First-principles data

compound & symmetry & case & functional & remark & result \\
\hline
cassiterite (tin dioxide) & - & N atom occupying an O lattice site (N_O), net spin 2 μB at charge +3 and 1 μB at charge +2 & hybrid DFT (HSE06) & it has rearranged away from the named sites; one charge is never the lowest (negative U) & ΔQ (+3/+2) 3.36 amu^½ Å; maximum atomic displacement between charge states +3 and +2 0.29 angstrom \\
diamond cubic silicon & Fd-3m & Al–Se complex (Al_Si–Se_Si), charge 0, spin 1/2, about C3v symmetry, nucleus: Si with 4 Si at 2.35 to 2.36 Å, 5.83 Å from the atom with the most spin, mean of 3 alike & PBEsol on HSE06 geometries & probably depends on the cell's size & site spin magnetisation (Voronoi-cell integration) 0.004 electrons \\
a single W adatom on Cu(110) under 3% of biaxial tension & - & - & transition-state theory on RPBE with r²SCAN+rVV10's prefactor & not checked against measurements; the adatom is metastable, as it's lower once it enters or rearranges the surface; functionals disagree on its spin; the prefactor is assumed, and may be tenfold off; only a scale, as the barrier is under 3 kT & exchange rate per path with a surface atom at 100 °C 1.1e+11 s⁻¹; exchange rate per path with a surface atom at 250 °C 2.5e+11 s⁻¹; exchange rate per path with a surface atom at 400 °C 4e+11 s⁻¹ \\
Al (aluminum) & Fm-3m & S replacing Al at the coherent twin interface with (111) twin plane & r²SCAN (VASP) & - & net atomic charge of S from Bader analysis, site nearest the fault plane -1.8 e; minimum S–Al separation for the site nearest the fault plane 2.330 angstrom; distance of the S atom from its nominal position when occupying the site nearest the fault plane 0.87 angstrom; Bader charge on S in the bulk-like region far from the fault -1.8 e; shortest nearest-neighbour distance d(S–Al) at a site remote from the fault 2.323 angstrom; off-center displacement of S far from the fault 0.72 angstrom \\
reaction CO* → C* + O* on Si/Ti-terminated C54-TiSi2(131) (axes a < b < c) & - & - & harmonic transition-state theory on RPBE//rev-vdW-DF2 & - & log10 k_f(200 °C) in s⁻¹ 1.1; log10 k_f(300 °C) in s⁻¹ 3.1; log10 k_f(400 °C) in s⁻¹ 4.6; log10 of the reactive sticking probability at 300 °C -3.1 \\
Eu-doped monoclinic ZrO2 (P21/c) with Eu on 12.5% of cation sites and charge-compensating vacancies on 3.12% of O sites & - & stress-free, one quasi-random Zr28Eu4O62 cell & DFT (PBEsol) & - & tr(ε^S)/3 (static, relative) 20.6; smallest principal component of the clamped static dielectric tensor 17.7; intermediate principal static dielectric constant at constant strain 21.2; ε_max^S (static, largest principal value) 23.0 \\
reaction Ni(CH3C(CH2)CH3)Cl* → NiCl* + CH3C(CH2)CH3* on Al-terminated Ni2Al3(10-11) & - & - & harmonic transition-state theory on optB88-vdW//rev-vdW-DF2 & the same calculation in rev-vdW-DF2 missed its lab check on barriers & log10 k_f(200 °C) in s⁻¹ 7.5; log10 k_f(300 °C) in s⁻¹ 8.7; log10 k_f(400 °C) in s⁻¹ 9.5; log10 of the reverse rate coefficient in s⁻¹ per surface site at 300 °C, for unit coverages of the reacting species 4.8 \\
RuCp2 adsorbed on AlN(10-10), with one NH2 on each top Al and one H on each top N & - & coverage 1.08 per nm², intact & r²SCAN+rVV10 & not checked against measurements & E_slab+ads − E_slab − E_ads,free -0.61 eV \\